Calculated properties

SiGe:Se (F-43m, [Se] = 1.5×10²¹ cm⁻³, 6.25% of the Si sublattice) (ordered alloy at its undoped r2SCAN lattice constants, regularly spaced neutral dopants with local -43m symmetry, without spin-orbit effects) was studied in TASK on r2SCAN geometries (remark: not checked against measurements; its carriers are neither clearly free nor bound), where its energy of the L-point electron valley measured from the conduction-band edge, without doping equals 0.541 eV.
Within PBEsol on HSE06 geometries, the Nb-Sc pair (Nb_Hf–Sc_Hf) in baddeleyite-type hafnia (charge -1, spin 1/2, about C1 symmetry, nucleus: Nb with 7 O at 1.96 to 2.28 Å, part of the defect and with the most spin) (remark: transition-metal guests' couplings missed their lab check; much of the isotropic part may be the PAW potential's error; the PAW potential put a test molecule's isotropic part far off; the orbital term is left out, and may be large) is found to have a ⁹³Nb isotropic hyperfine coupling constant of -132 MHz.